Simulation summary

Fm-3m BaF2(111)/Im-3m Nb(110) junction by r2SCAN+rVV10 (remark: this method missed its lab check) => static εzz of the film (z along the normal) 7.40
P2_1/c La2SiO5(010)/P4_2/mnm IrO2(110) junction by r2SCAN+rVV10 (remark: this method missed its lab check) => static εzz of the film (z along the normal) 14.7
P-3m1 Ca(OH)2(0001)/1L MoS2 junction by r2SCAN+rVV10 (remark: this method missed its lab check) => static εzz of the film (z along the normal) 4.29
C2/m Al2O3(100) on Fm-3m VN(100) by r2SCAN+rVV10 (remark: this method missed its lab check) => static εzz of the film (z along the normal) 8.10
Fd-3m La2Hf2O7(110)/Fm-3m Pd(110) junction by r2SCAN+rVV10 (remark: this method missed its lab check) => static εzz of the film (z along the normal) 25.0
Pca21 ZrO2(100) on P42/mnm MoO2(001) by r2SCAN+rVV10 (remark: this method missed its lab check) => static εzz of the film (z along the normal) 21.0
Pnma LaLuO3(001)/Fm-3m Ni(110) junction by r2SCAN+rVV10 (remark: this method missed its lab check) => static εzz of the film (z along the normal) 29.4
R-3c Ga2O3(0001)/Fm-3m Cu(111) junction by r2SCAN+rVV10 (remark: this method missed its lab check) => static εzz of the film (z along the normal) 17.8
P4/nmm LaOF(100)/Fm-3m Ni(110) junction by r2SCAN+rVV10 (remark: this method missed its lab check) => static εzz of the film (z along the normal) 15.0
I4_1/amd HfSiO4(110)/Fm-3m TaN(100) junction by r2SCAN+rVV10 (remark: this method missed its lab check) => static εzz of the film (z along the normal) 11.4
Pbam PbZrO3(001) (distorted by relaxation)/Fm-3m Cu(100) junction by r2SCAN+rVV10 (remark: it rests on a soft mode; this method missed its lab check) => static εzz of the film (z along the normal) 89.0
P4/nmm LaOF(001) on Pm-3m RuAl(100) by r2SCAN+rVV10 (remark: this method missed its lab check) => static εzz of the film (z along the normal) 10.7